Sc<sub>3</sub>MgN [P2<sub>1</sub>/m] / r2SCAN / C<sub>44</sub> 27.3 GPa / C<sub>55</sub> 23.5 GPa / C<sub>66</sub> 68.8 GPa / C<sub>15</sub> 15.0 GPa / C<sub>25</sub> -14.8 GPa / C<sub>35</sub> 3.5 GPa
C12H17NO4 [C2/c] / r2SCAN+rVV10 / C<sub>44</sub> 28.2 GPa / C<sub>55</sub> 3.5 GPa / C<sub>66</sub> 4.8 GPa / C<sub>15</sub> 0.3 GPa / C<sub>25</sub> -0.7 GPa / C<sub>35</sub> 1.9 GPa
La<sub>2</sub>GaSn<sub>2</sub> [C2/m] / r2SCAN / C<sub>11</sub> 115 GPa / C<sub>12</sub> 19.8 GPa / C<sub>13</sub> 26.8 GPa / C<sub>22</sub> 111 GPa / C<sub>23</sub> 52.6 GPa / C<sub>33</sub> 99.0 GPa
C<sub>6</sub>H<sub>5</sub>FN<sub>2</sub>O<sub>4</sub> [Pc] / r2SCAN+rVV10 (remark: elastically unstable) / C<sub>46</sub> -0.7 GPa